Simulation summary

crystal	space group	method	Hill shear modulus [GPa]	VRH Young's modulus [GPa]	stiffness matrix element C11 [GPa]	stiffness matrix element C12 [GPa]	stiffness matrix element C13 [GPa]	stiffness matrix element C33 [GPa]
ZnCdSr₂O₂Se₂	P3m1, #156	MACE-MPA-0 (machine-learned potential)	21.11	55.26	84.97	37.01	32.13	65.55